DFT results

Formula & System & Theory & Remark & Reactive adsorption energy from the gas (negative if exothermic) [eV] \\
\hline
HBr on unpassivated AlN(10$\bar{1}$0) & coverage 1.08 per nm², reacted: split into Br (on Al) and H (on N), 1 Br-H bond opened & rev-vdW-DF2//r2SCAN+rVV10 & not checked against measurements; other products may be lower & -3.25 \\
HF adsorbed on hydroxylated monoclinic HfO2(001), with 7.6 bridging OH per nm² & coverage 0.95 per nm², reacted: split into F (on Hf) and H (on O), 1 F-H bond opened & r2SCAN+rVV10 & not checked against measurements; other products may be lower & -1.67 \\
ZnEt2 adsorbed on bare bixbyite In2O3(111) & coverage 0.56 per nm², reacted: split into ZnC2H5 (on O) and C2H5 (on O), 1 Zn-C bond opened & r2SCAN+rVV10 & not checked against measurements; electrons probably enter the slab's conduction band, so it's sensitive to the cell and method; other products may be lower & -2.58 \\
SO2Cl2 adsorbed on bare Cu(111) & coverage 1.14 per nm², reacted: split into SO2 (on Cu) and 2 × Cl (on Cu), 2 S-Cl bonds opened & r2SCAN+rVV10 & this method missed its lab check & -4.43 \\
SF$_{4}$ on a Si(100)-(2×1) slab whose dimers each hold one OH and one H, with all OH on the same side of the row & coverage 0.85 per nm², reacted: split into SF2 (unbound) and 2 × F (on Si), 2 S-F bonds opened & ωB97M-V//r2SCAN+rVV10 & not checked against measurements; other products may be lower & -2.64 \\
CF$_{2}$ adsorbed on the hydroxylated (110) surface of rutile SnO$_{2}$ carrying 4.7 terminal and 4.7 bridging OH per nm² & coverage 0.78 per nm², reacted: CHOF2 (with OH from the surface, on Sn) & rev-vdW-DF2//r2SCAN+rVV10 & not checked against measurements; depends on the slab's thickness; other products may be lower & -2.01 \\
HCl on the unhydroxylated clean wz-ZnO(10$\bar{1}$0) surface & coverage 0.75 per nm², reacted: split into Cl (on Zn) and H (on O), 1 Cl-H bond opened & rev-vdW-DF2//r2SCAN+rVV10 & not checked against measurements & -1.99 \\
EtCOOH adsorbed on Ir(111), with a quarter layer of O in fcc hollows (2×2) & coverage 0.98 per nm², reacted: split into C3H5O (on Ir and O) and OH (on Ir), 1 C-O bond opened & r2SCAN+rVV10 & not checked against measurements; other products may be lower & -1.53 \\
adsorption of TiCl$_{4}$ on Ta-terminated θ-TaN(0001) (bare) & coverage 1.12 per nm², reacted: split into TiCl2 (on Ta) and 2 × Cl (on Ta), 2 Ti-Cl bonds opened & r2SCAN+rVV10 & this method missed its lab check; the surface is metastable, as it has a lower form; other products may be lower & -5.58 \\
hexafluoroacetylacetone (enol) adsorbed on α-cristobalite SiO2(101) with 2.4 OSiMe3 and 2.4 OH per nm² & coverage 0.61 per nm², reacted: C6H5O2F6 (with CH3 from the surface, on Si), 1 O-H bond opened and 1 O-H bond formed & r2SCAN+rVV10 & not checked against measurements; one of several forms of this termination; other products may be lower & -1.78 \\
hexafluoroacetylacetone (enol) adsorbed on hydroxylated α-Al2O3(0001), with 15.3 bridging OH per nm² & coverage 0.73 per nm², reacted: split into C5HO2F6 (unbound) and H (on O), 1 O-H bond opened & HSE06-D3//r2SCAN+rVV10 & not checked against measurements; other products may be lower & -1.19 \\
atomic H adsorbed on GaN(0001), with H on three in four of the top Ga atoms & coverage 0.95 per nm², reacted: H2 (with H from the surface, unbound) & rev-vdW-DF2//r2SCAN+rVV10 & not checked against measurements; the slab has an unscreened polarization field; other products may be lower & -1.43 \\
TaCl$_{5}$ on an a-InGaZnO$_{4}$ surface with an OH density of 6.9 nm⁻² & coverage 0.86 per nm², reacted: split into TaCl4 (on In and O) and Cl (on Ga), 1 Ta-Cl bond opened & HSE06-D3//r2SCAN+rVV10 & not checked against measurements; one small patch, and a learned potential made the glass; the surface is metastable, as it has a lower form; other products may be lower & -3.37 \\
SiCl4 adsorbed on hydroxylated hexagonal La2O3(0001), with 10.0 OH per nm² & coverage 0.83 per nm², reacted: split into SiCl3 (on O) and Cl (on La), 1 Si-Cl bond opened & r2SCAN+rVV10 & not checked against measurements; one of several forms of this termination; the surface is metastable, as it has a lower form; other products may be lower & -3.16 \\
Si(OEt)4 adsorbed on bare rutile TiO2(110) & coverage 0.87 per nm², reacted: split into SiC6H15O3 (on O and Ti) and C2H5O (on Ti), 1 Si-O bond opened & r2SCAN+rVV10 & not checked against measurements; depends on the slab's thickness; other products may be lower & -2.82 \\
HfCl4 adsorbed on bare bixbyite Y2O3(111) & coverage 0.52 per nm², reacted: split into HfCl3 (on O and Y) and Cl (on Y), 1 Hf-Cl bond opened & HSE06-D3//r2SCAN+rVV10 & not checked against measurements; other products may be lower & -5.76 \\